Cs3TaNb2O9 in P4mm, No. 99 was studied in GGA-PBEsol, where its minimum optical phonon frequency ω_min at the Γ point (imaginary modes negative) equals 36.42 cm^-1.
GeSi13 in R3m (-2% uniaxial strain along [1-100]) was studied in GGA-PBE, where its cell volume per atom equals 20 Å^3/atom.